Crystal & Symmetry & System & Method & Remark & Result \\
\hline
Au7Pd & Fm-3m, #225 & - & SG4 & - & density of states within about 0.2 eV of the Fermi energy 0.318 states/eV per atom \\
TaAgCo2 & P4/mmm & on the lattice of TaAgAl2 & DFT (r2SCAN) & - & density of states within about 0.2 eV of the Fermi energy 0.895 states/eV per atom; average band velocity magnitude at EF 3.972 10⁵ m/s; unscreened plasma energy averaged over polarisation directions 5.359 eV; Drude ħω_p (ab-plane component) 5.790 eV; ωp ∥ c 4.369 eV; orientation-averaged ρλ product 8.113 10⁻¹⁶ Ω m² \\
RhIn2 & Cmc21 & +3% uniaxial strain along [001] & hybrid DFT (HSE06) & - & density of states within about 0.2 eV of the Fermi energy 0.273 states/eV per atom; strain energy per atom 3.948 meV/atom; longitudinal stress in uniaxial tension (+) or compression (−) 1.936 GPa \\
InCo2Hf & Fm-3m, #225 & - & WC & - & density of states within about 0.2 eV of the Fermi energy 0.389 states/eV per atom; average band velocity magnitude at EF 4.172 10⁵ m/s; spin polarization near the Fermi level 70.22 %; largest local spin magnetic moment μ_spin 0.658 μ_B \\
Ni2TiMg & Fm-3m, #225 & on the lattice of MgZrNi2 & DFT (r2SCAN) & - & density of states within about 0.2 eV of the Fermi energy 0.844 states/eV per atom; average band velocity magnitude at EF 3.874 10⁵ m/s; largest local spin magnetic moment μ_spin 0.000 μ_B; unscreened plasma energy averaged over polarisation directions 4.860 eV; orientation-averaged ρλ product 8.640 10⁻¹⁶ Ω m² \\
MgTiIrRh & F-43m & - & DFT-PBEsol & - & density of states within about 0.2 eV of the Fermi energy 0.127 states/eV per atom; Hill-averaged shear modulus GH 100.2 GPa; Young's modulus (Voigt–Reuss–Hill average) 257.1 GPa; elastic stiffness coefficient c11 323.4 GPa; elastic stiffness coefficient c12 133.8 GPa; elastic stiffness coefficient c44 104.0 GPa \\
AuSn2Sb & R-3m & +3% biaxial strain in the (0001) plane & hybrid DFT (HSE06) & - & density of states within about 0.2 eV of the Fermi energy 0.379 states/eV per atom; average band velocity magnitude at EF 10.62 10⁵ m/s; strain energy per atom 5.551 meV/atom; direction-averaged in-plane stress σip (positive for tension) 0.613 GPa \\
Ni2Mn & Fd-3m, #227 & - & DFT (LDA) & not the ground state & density of states within about 0.2 eV of the Fermi energy 1.037 states/eV per atom; spin polarization near the Fermi level -44.28 %; largest local spin magnetic moment μ_spin 3.326 μ_B \\
Sr2Pt2GaGe & P4mm & - & hybrid DFT (HSE06) & - & density of states within about 0.2 eV of the Fermi energy 0.569 states/eV per atom \\
AlMn2Ge & I4mm, #107 & +2% uniaxial strain along [110], other dimensions held & HSEsol & doubtful: the average over energy may be far from the value at the Fermi level itself, and can even change the other way & density of states within about 0.2 eV of the Fermi energy 0.242 states/eV per atom \\
AgAuHf & I4mm, #107 & - & vdW-DF-C09 & - & density of states within about 0.2 eV of the Fermi energy 0.547 states/eV per atom; average band velocity magnitude at EF 2.453 10⁵ m/s \\
In3GaAs4 & P-3m1, #164 & - & hybrid DFT (HSE06) & - & density of states within about 0.2 eV of the Fermi energy 0.304 states/eV per atom \\
NbWC2 & R3m, #160 & - & TM & - & density of states within about 0.2 eV of the Fermi energy 0.364 states/eV per atom; average band velocity magnitude at EF 4.955 10⁵ m/s \\
NbFeF6 & Fm-3m, #225 & +0.5% biaxial strain in the (001) plane & DFT-PBEsol & - & density of states within about 0.2 eV of the Fermi energy 0.611 states/eV per atom; spin polarization near the Fermi level -100 %; largest local spin magnetic moment μ_spin 3.448 μ_B; strain energy per atom 0.536 meV/atom; direction-averaged in-plane stress σip (positive for tension) 0.972 GPa \\
Ti3In & I4/mmm & - & DFT (r2SCAN) & - & density of states within about 0.2 eV of the Fermi energy 0.799 states/eV per atom; average band velocity magnitude at EF 2.712 10⁵ m/s \\
In2Pd & Fm-3m, #225 & - & DFT (LDA) & - & density of states within about 0.2 eV of the Fermi energy 0.366 states/eV per atom; average band velocity magnitude at EF 11.95 10⁵ m/s; Hill-averaged shear modulus GH 28.78 GPa; Young's modulus (Voigt–Reuss–Hill average) 79.01 GPa; elastic stiffness coefficient c11 138.2 GPa; elastic stiffness coefficient c12 85.81 GPa \\